rev-vdW-DF2 gives the reaction Ru(acac)3* → Ru(CH3C(O)CHC(CH2)O)(acac)2* + H* on Al/Ru-terminated RuAl(110) (acac: acetylacetonate) (remark: this method puts whole depositions too far uphill) a reaction energy (each species adsorbed separately) of -0.51 eV.

rev-vdW-DF2 gives the reaction SiF3CH3* → SiF2CH3* + F* on Ni/Si-terminated NiSi(010) (axes b < a < c) (remark: not checked against measurements) a reaction energy (each species adsorbed separately) of -0.56 eV.